Calculated properties

[r2SCAN+rVV10] TaNi4P2 (P42/mnm), (001) surface, 7.0 Å film (remark: doubtful: it includes the strain energy of another functional's geometry): surface energy = 2.47 J/m2
[PET-OMAD-S (machine-learned potential)] V5Mo4Rh (P4/mmm), (101) surface, 11.9 Å film: surface energy = 3.11 J/m2
[HISS] (001) NbAu₂ surface (I4/mmm), t_film = 6.0 Å (remark: doubtful: it includes the strain energy of another functional's geometry): surface energy = 1.22 J/m2
[WC] (10-11) Ba₂Sr₇ surface (P-3m1), t_film = 10.5 Å (remark: doubtful: it includes the strain energy of another functional's geometry): surface energy = 0.66 J/m2
[r2SCAN meta-GGA] (11-20) YScPd₄Sn₂ surface (R-3m), t_film = 6.9 Å: surface energy = 1.17 J/m2
[DFT (PBEsol)] (110) MnFe₄PtNi₄ surface (P4mm), t_film = 7.2 Å: surface energy = 2.51 J/m2
[r2SCAN+rVV10] CuZn3Ga (Cmcm), (110) surface, 8.1 Å film: surface energy = 1.26 J/m2
[MS0] (010) IrRh surface (Pmmn), t_film = 11.4 Å (remark: doubtful: it includes the strain energy of another functional's geometry): surface energy = 3.13 J/m2
[HISS] LaIr2GaGe (P4/nmm), (100) surface, 6.3 Å film (remark: doubtful: it includes the strain energy of another functional's geometry): surface energy = 1.56 J/m2
[DFT (PBEsol)] (11-20) MgHgS₂ surface (R-3m), t_film = 3.9 Å: surface energy = 0.20 J/m2
[r2SCAN meta-GGA] (110) MoRh₂Zn surface (P4/mmm), t_film = 7.9 Å: surface energy = 2.41 J/m2
[HISS] (010) CaScAuTe₃ surface (P2₁/m), t_film = 10.3 Å (remark: doubtful: it includes the strain energy of another functional's geometry): surface energy = 0.58 J/m2
[HISS] (110) Ca₃LaGe₂ surface (Pmc2₁), t_film = 12.7 Å (remark: doubtful: it includes the strain energy of another functional's geometry): surface energy = 0.86 J/m2
[MACE-MPA-0 (machine-learned potential)] (010) HfVO₄ surface (P2/c), t_film = 5.1 Å: surface energy = 0.50 J/m2
[DFT (PBEsol)] (100) In₃Ga₂As₂Sb₃ surface (I-4m2), t_film = 6.6 Å: surface energy = 0.53 J/m2
[MACE-MPA-0 (machine-learned potential)] UIr2Si2 (P4/nmm), (100) surface, 6.1 Å film (remark: not the ground state): surface energy = 1.80 J/m2
[DFT (PBEsol)] (100) SrPt₂CuGa surface (I-4m2), t_film = 8.3 Å: surface energy = 1.16 J/m2
[HSE06 hybrid DFT] (10-10) Mg₃Rh₂NiIn₃ surface (P-62m), t_film = 19.6 Å (remark: doubtful: it includes the strain energy of another functional's geometry): surface energy = 1.30 J/m2
[HSE06 hybrid DFT] PtIn5 (P21/m), (100) surface, 4.2 Å film (remark: doubtful: it includes the strain energy of another functional's geometry): surface energy = 0.65 J/m2
[r2SCAN meta-GGA] Ir2Si (Pnma), (100) surface, 10.5 Å film: surface energy = 2.54 J/m2
[r2SCAN+D3(BJ)] Cd2STe (Pmn21), (100) surface, 10.9 Å film: surface energy = 0.43 J/m2
[r2SCAN meta-GGA] CrRh2Te4 (C2/m), (110) surface, 11.3 Å film (remark: doubtful): surface energy = 0.70 J/m2
[PET-OMat-S (machine-learned potential)] (10-10) Y₃NiCu₂Al₃ surface (P-62m), t_film = 12.0 Å: surface energy = 1.26 J/m2
[r2SCAN+D3(BJ)-ATM] (100) copper silver sulfide surface (Pnma), t_film = 4.0 Å: surface energy = 0.83 J/m2